Calculated properties

At the HSE06 level, hexagonal sodium diselenide [P63/mmc] shows a cell volume per atom of 25.5 A^3/atom.
At the HSE06 level, Mg4Zn3CdTe8 [C2] shows a cell volume per atom of 32.0 A^3/atom.
According to r²SCAN+D3(BJ)-ATM, Sc5GeS4 [I4/m] has a cell volume per atom of 18.1 A^3/atom.
At the r2SCAN level, tetragonal Hf2ZrCo3 [P4/mmm] (remark: doubtful) shows a cell volume per atom of 16.1 A^3/atom.